Computed values

amorphous InGaZnO4 with a low mass density of 5.53 g cm⁻³, Ga atom (with a share of the trapped electrons; neighbours O at 1.89, 1.89 and 1.91 Å; nearest metal In at 2.73 Å; 1.66 Å from the defect) at an O vacancy (charge 0; the missing O was bonded to 2 In and 1 Ga; nearest metals In at 1.5 Å, Ga at 1.7 Å, In at 2.5 Å, Zn at 3.2 Å and In at 3.5 Å)
functional: HSE06 on r²SCAN geometries
remark: such values missed their lab check; a learned potential made the glass
NQCC C_Q for Ga-71: 21.3 MHz
quadrupolar asymmetry parameter ηQ: 0.48